DFT results

| Compound | Symmetry | Case | Method | Remark | Result |
|---|---|---|---|---|---|
| CuNi4GaSe8 | F-43m | +1.5% biaxial strain in the (110) plane | MACE-MPA-0 (machine-learned potential) | - | strain energy 3.080 meV/atom; avg. in-plane stress (+ = tension) 1.689 GPa |
| WTaSe₄ | - | sheet, uniaxial strain of +1% in the sheet plane, transverse to the shortest primitive vector | SevenNet-l3i5 (machine-learned potential) | - | strain energy 0.713 meV/atom; 2D uniaxial stress σ (positive in tension) 0.680 N/m |
| ordered Ge₀.₂₅Si₀.₇₅ | P3m1, trigonal | under biaxial strain of -1.2% in the (0001) plane | RPBE | - | strain energy 3.947 meV/atom; avg. in-plane stress (+ = tension) -2.471 GPa |
| Al₂CS | P3m1, trigonal | under biaxial strain of -2.4% in the (112̄0) plane | PBEsol+D3 | - | strain energy 12.68 meV/atom; avg. in-plane stress (+ = tension) -5.692 GPa |
| CoAgCuPd | P3m1 | +2.4% biaxial strain in the (0001) plane, other dimensions held | EAM (force field) | - | strain energy 13.98 meV/atom; avg. in-plane stress (+ = tension) 5.602 GPa |
| V₃Ta₃B₈ | Cm, monoclinic | under biaxial strain of -3.6% in the (001) plane | MACE-MPA-0 (machine-learned potential) | - | strain energy 51.67 meV/atom; avg. in-plane stress (+ = tension) -24.59 GPa |
| GeSi4 | R3m | +1% uniaxial strain along [0001] | DFT (PBE) | - | strain energy 1.064 meV/atom; uniaxial stress (+ tensile, − compressive) 1.661 GPa |
| In₂Zn₃S₆ | P3m1, trigonal | uniaxial strain ∥ [11̄00]: +0.75% | r2SCAN+D3(BJ) | - | strain energy 0.293 meV/atom; uniaxial stress (+ tensile, − compressive) 0.627 GPa |
| MnP-type nickel monosilicide | Pnma, orthorhombic | +3% biaxial strain parallel to (001), zero out-of-plane strain | PET-OMat-S (machine-learned potential) | - | strain energy 23.92 meV/atom; avg. in-plane stress (+ = tension) 9.801 GPa |
| ordered SnSe₀.₅Te₀.₅ | Cm, monoclinic | uniaxial strain ∥ [001]: +0.75% | rSCAN | - | strain energy 0.278 meV/atom; uniaxial stress (+ tensile, − compressive) 0.399 GPa |
| Ti2TaNb3N6 | Cm | +1.2% biaxial strain in the (100) plane | DFT (PBE) | - | strain energy 6.255 meV/atom; avg. in-plane stress (+ = tension) 7.803 GPa |
| RbLaS2 | R-3m | +2.4% biaxial strain in the (10-10) plane | PET-OMAD-S (machine-learned potential) | - | strain energy 5.996 meV/atom; avg. in-plane stress (+ = tension) 1.358 GPa |
| NiPdPtRu | Pmmm, orthorhombic | [001], [010] shear strain component = +4.5% | PET-OMAD-S (machine-learned potential) | - | strain energy 11.24 meV/atom; shearing stress (τ) 5.974 GPa |
| Si₇Ge₄Sn₃ | Cm, monoclinic | under biaxial strain of +2.4% in the (010) plane | GFN1-xTB (tight binding) | - | strain energy 11.62 meV/atom; avg. in-plane stress (+ = tension) 3.111 GPa |
| ReO3-type tungstia | - | uniaxial strain ∥ [110]: -0.5% | DFT (PBEsol) | - | strain energy 0.280 meV/atom; uniaxial stress (+ tensile, − compressive) -1.154 GPa |
| Fe₂O₃ (diiron trioxide) | R3̄c, rhombohedral | uniaxial strain ∥ [0001]: -2% | rigid-ion Morse (force field) | - | strain energy 3.015 meV/atom; uniaxial stress (+ tensile, − compressive) -5.014 GPa |
| KNbO3 | Pm-3m | -2.4% uniaxial strain along [111] | rev-vdW-DF2 | - | strain energy 5.737 meV/atom; uniaxial stress (+ tensile, − compressive) -5.872 GPa |
| Mo₂N (dimolybdenum nitride) | I4₁/amd, tetragonal | under biaxial strain of +1.2% in the (001) plane | PET-OMAD-S (machine-learned potential) | - | strain energy 4.932 meV/atom; avg. in-plane stress (+ = tension) 5.600 GPa |
| HfSe₂ (hafnium(IV) selenide) | - | sheet, isotropic in-plane strain of +4% | DFT (PBE) | - | strain energy 33.05 meV/atom; mean in-plane 2D stress (positive = tensile) 2.893 N/m |
| GaAl2N3 | Cmc21 | -1.6% biaxial strain in the (001) plane | MACE-MPA-0 (machine-learned potential) | - | strain energy 7.792 meV/atom; avg. in-plane stress (+ = tension) -7.323 GPa |
| ordered Ge₀.₇₅Si₀.₂₅ | C2/m, monoclinic | uniaxial strain ∥ [001]: +1% | r2SCAN meta-GGA | - | strain energy 1.008 meV/atom; uniaxial stress (+ tensile, − compressive) 1.460 GPa |
| scrutinyite (plumbic oxide) | - | +2% biaxial strain parallel to (100), zero out-of-plane strain | DFT-LDA | doubtful: it relaxed to a cell whose proportions differ from the given one's by over 8% | strain energy 5.596 meV/atom; avg. in-plane stress (+ = tension) 3.151 GPa |
| ordered InP₀.₅As₀.₅ | R3m, rhombohedral | uniaxial strain ∥ [112̄0]: +3% | MACE-MPA-0 (machine-learned potential) | - | strain energy 5.027 meV/atom; uniaxial stress (+ tensile, − compressive) 1.892 GPa |
| Cd₂OS | P3m1, trigonal | under biaxial strain of +1.2% in the (0001) plane | rev-vdW-DF2 | - | strain energy 1.753 meV/atom; avg. in-plane stress (+ = tension) 1.092 GPa |